DFT results

According to rVV10, Ge$_2$SbGaTeSe$_4$ (space group P3m1, #156) has an energy of formation of -0.24 eV/atom. At the HSE level, a neutral Li interstitial in zinc-blende GeC (space group F-43m) (32-atom cell) (remark: doubtful) shows a net spin moment of the cell of 0.250 μB and a largest spin moment on one atom of 0.007 μB. At the LDA level, a neutral O vacancy (next to 2 Nb) in Sr2NbTiO6 (space group P4/mmm) (30-atom cell) shows a density of states within about 0.4 eV of the Fermi level of 0.280 states/eV per atom. At the GGA-PBEsol level, Mn$_4$Fe$_8$Co$_3$Ni (space group I4mm, #107) shows a net moment of 1.95 μB/atom. At the r²SCAN level, ScGaN$_2$ (space group P4/mmm, #123) (remark: doubtful) shows a density of states within about 0.4 eV of the Fermi level of 0.015 states/eV per atom. At the r²SCAN level, a P dopant on a C site (P$_{\mathrm{C}}$) in niobium subcarbide (space group P$\bar{3}$m1, #164) ((0001)-oriented, in-plane biaxial strain of -1%, 1 of 9 sites doped) shows a density of states within about 0.4 eV of the Fermi level of 0.404 states/eV per atom. According to GGA-PBEsol, Mo substituting for Ti in C54 TiSi2 (space group Fddd) (1 in 12) has a density of states within about 0.4 eV of the Fermi level of 0.324 states/eV per atom. According to GGA-PBE, Sb substituting for W in δ-WN (space group P-6m2) (5.56% Sb) has a density of states within about 0.4 eV of the Fermi level of 0.421 states/eV per atom.